[BEEF-vdW] (100) Sc3Mo4 surface (space group I4/mmm, no. 139), 6.3 Å thick film: mean density of states in a window of roughly ±0.2 eV centred on EF = 1.703 states/eV per atom
[DFT (r2SCAN)] (001) Ba2NiO4 surface (space group I4/mmm, no. 139), 12.9 Å thick film: nearest-neighbor distance averaged over all atoms = 2.138 angstrom, slab thickness d between the centres of the outermost atoms = 10.25 angstrom, shortest interatomic contact = 1.869 angstrom
[DFT (r2SCAN)] La4PSeS2 (space group I-4m2, no. 119): mean density of states in a window of roughly ±0.4 eV centred on EF = 0.482 states/eV per atom, G_VRH = 43.87 GPa, E_VRH = 111.1 GPa, La4PSe3–La4PS3 mixing energy (I4/mmm endmembers as reference) = 8.014 meV/atom, Voigt-Reuss-Hill Poisson ratio ν_VRH = 0.266, isotropic aggregate VP = 4.940 km/s
[DFT-PBEsol] Ti6CSb (space group R-3), Pb substituting for Sb, 1 in 4: substitution energy E_sub = 1.22 eV
[optB88-vdW] TaCo2P2 (space group P-3m1, no. 164): mean density of states in a window of roughly ±0.4 eV centred on EF = 0.579 states/eV per atom
[DFT (r2SCAN)] WPt2 (space group Immm, no. 71): a = 2.773 angstrom, cell parameter along the b axis = 3.954 angstrom, length of lattice vector c = 8.301 angstrom
[DFT (r2SCAN)] (010) CuZn3Ga surface (space group Cmcm, no. 63), 5.7 Å thick film: vacuum work function = 4.06 eV
[DFT (r2SCAN)] Ag3CuF8 (space group R-3m, no. 166), neutral F monovacancy (V_F) (2-fold site), supercell size: 24 atoms: average displacement of first-nearest-neighbor atoms away from the defect site = -0.012 angstrom, largest displacement of a host atom = 0.221 angstrom
[DFT-PBEsol] (110) Pt3Ag5 surface (space group P4/mmm, no. 123), 5.9 Å thick film: vacuum work function = 4.94 eV
[DFT-PBEsol] Sn3Si5C6Ge2 (space group P1, no. 1), P on the C site (P_C) (site 4 of 6), substituted fraction x = 1/12: average of the 4 shortest interatomic distances from the doping site = 2.402 angstrom
[r²SCAN+rVV10] (10-11) RuNi2Cu2 surface (space group R-3m, no. 166), 8.8 Å thick film: vacuum work function = 4.78 eV
[DFT (LDA)] (001) Sc4BBi2 surface (space group I4/mmm, no. 139), 22.4 Å thick film: vacuum work function = 2.97 eV
[r²SCAN+D3(BJ)-ATM] BaPtAs2O8 (space group C2/m), Sb substituting for As, 1 in 6: calculated widest DOS gap near the Fermi level EF = 1.979 eV, calculated E_LUMO − E_HOMO = 1.979 eV
[DFT (r2SCAN)] Hf3ZrS3Se5 (space group P1, no. 1), I on the Se site (I_Se) (site 1 of 5), substituted fraction x = 1/10 (remark: doubtful: it includes the strain energy of another functional's geometry): substitution energy E_sub = 0.68 eV
[SevenNet-l3i5 (machine-learned potential)] Ti3AuAl2 (space group Cmmm), (010) surface, 17.6 Å film: E_surf = 1.43 J m-2
[PET-OMat-S (machine-learned potential)] TbCuSi (space group P63/mmc, no. 194), neutral Cu monovacancy (V_Cu), 24-atom host supercell, chemical potentials taken from the elemental phases: ΔEf = 1.24 eV